Simulation summary

- monoclinic BiSc4Te2Se [P2/m], S_Se center, 1 out of 4: PET-OMat-S (machine-learned potential) energy of substitution -0.5 eV
- cubic CoIrMnGe [F-43m], Ag_Ir center, 1 out of 8: PET-OMat-S (machine-learned potential) energy of substitution 1.8 eV
- BaNb4O6 [P4/mmm], Pb substituting for Nb (5-fold site), 1 in 16: DFT-LDA (remark: doubtful: it includes the strain energy of another functional's geometry) energy of substitution 5.3 eV
- In3P2Sb [Cm], Zn substituting for In (site 6 of 6), 1 in 18: rMS-RPBEl (remark: doubtful: it includes the strain energy of another functional's geometry) energy of substitution 0.1 eV
- Na2ScSbSe4 [P2/m], Ge substituting for Sb, 1 in 4: DFT-LDA (remark: doubtful: it includes the strain energy of another functional's geometry) energy of substitution 0.3 eV
- ScAuIn5 [P4/mmm], Al substituting for In (11-fold site), 1 in 20: PET-OMat-S (machine-learned potential) energy of substitution 0.1 eV
- tetragonal Cu2SrO2 [I41/amd], Se_O center, 1 out of 20: SevenNet-l3i5 (machine-learned potential) energy of substitution 2.5 eV
- GeSb2Te4 [R3m], Li substituting for Ge, 1 in 4: r2SCAN meta-GGA (remark: doubtful: it includes the strain energy of another functional's geometry) energy of substitution -1.3 eV
- tetragonal GaIr2Ca2Si [P4mm], Na_Ca center (8-fold site), 1 out of 8: SevenNet-l3i5 (machine-learned potential) energy of substitution 1.1 eV
- D024 Pt3Ti [P63/mmc], Lu_Ti center (site 2 of 2), 1 out of 8: r2SCAN meta-GGA energy of substitution -0.9 eV
- Ni3In [P63/mmc], Bi substituting for Ni, 1 in 18: HSE06 hybrid DFT (remark: doubtful: it includes the strain energy of another functional's geometry) energy of substitution 1.1 eV
- ullmannite-type BiIrSe, Sn_Bi center, 1 out of 8: r2SCAN meta-GGA (remark: doubtful) energy of substitution 0.1 eV
- zircon-type LuVO4 [I41/amd], Na substituting for V, 1 in 6: r2SCAN+rVV10 energy of substitution 13.3 eV
- Ta3W2Fe [P4/mmm], Cu substituting for Fe, 1 in 4: GGA-PBEsol energy of substitution 0.9 eV
- monoclinic Zn8Pd4Y [C2/m], Cd_Zn center (12-fold site), 1 out of 16: AM05 (remark: doubtful: it includes the strain energy of another functional's geometry) energy of substitution 0.5 eV
- hexagonal Al2Pd4TiHf [P-6m2], Ge_Al center, 1 out of 8: HSE06 hybrid DFT energy of substitution 0.4 eV